compound & space group & system & method & remark & E$_{vac}$ − E$_{F}$ [eV] & measured \\
\hline
ScTi3 & Pmmn & (001) surface, 10.4 Å film & hybrid DFT (HSE06) & - & 3.34 & - \\
(001)-oriented tetragonal MoCo$_{8}$ surface & I4/mmm & thickness t = 3.5 Å & BEEF-vdW & doubtful & 4.78 & - \\
(110)-oriented cubic BaMg$_{3}$ surface & Fm$\bar{3}$m & thickness t = 16.5 Å & DFT (r2SCAN) & - & 2.58 & - \\
(100)-oriented CoSb2-type rhodium diphosphide surface & - & thickness t = 5.3 Å & DFT (PBEsol) & - & 4.99 & - \\
WRh3 & Pmmn & (001) surface, 4.7 Å film & HSEsol & - & 5.17 & - \\
HfZr3NbN5 & I4mm & (110) surface, 9.0 Å film & optPBE-vdW & - & 2.66 & - \\
Rh$_{2}$AgSn$_{2}$ & - & film with its surfaces parallel to the (100) planes, about 11 Å thick, orientation given in the ordered crystal's axes, with palladium in place of the outermost rhodium & DFT-LDA & - & 4.87 & - \\
Tc$_{2}$P$_{3}$ & - & film with its surfaces parallel to the (100) planes, thickness: approx. 10 Å & HSE12 & - & 5.16 & - \\
Nb8W & I4/mmm & (110) surface, 20.8 Å film & hybrid DFT (HSE06) & - & 4.67 & - \\
cubic YB$_{6}$ (yttrium hexaboride) & Pm$\bar{3}$m & (110) surface plane, thickness t = 5.8 Å & DFT-LDA & - & 5.42 & YB6 (Pm-3m): work function = 2.2 eV \\
RuRh & - & film with its surfaces parallel to the (10$\bar{1}$1) planes, approximately 9 Å in thickness, {20-21}-oriented in the parent hexagonal frame, nickel in place of the outermost rhodium & hybrid DFT (HSE06) & - & 4.69 & - \\
Ca2Pd6Ga & C2/m & (001) surface, 5.9 Å film & r2SCAN+D3(BJ)-ATM & doubtful & 4.79 & - \\
Fe$_{4}$Ge & - & film with its surfaces parallel to the (110) planes, thickness: approx. 9 Å & HSEsol & doubtful & 3.86 & - \\
(010)-oriented monoclinic TiV$_{4}$Cr surface & C2/m & thickness t = 8.3 Å & hybrid DFT (HSE06) & - & 4.66 & - \\
La & - & (0001) film, about 15 Å thick, with Ce for the outermost La & DFT (PBEsol) & - & 3.27 & - \\
(10$\bar{1}$0)-oriented hexagonal NaGeSb surface & P6$_{3}$mc & thickness t = 10.4 Å & DFT (r2SCAN) & - & 3.78 & - \\